Ga<sub>2</sub>AlAs<sub>3</sub> [I-4m2] by GFN1-xTB (tight binding) -> average volume per atom 23.2 A^3/atom
Sc2Ti2O7 [Fd-3m] by MACE-MPA-0 (machine-learned potential) -> formation energy per atom -3.34 eV/atom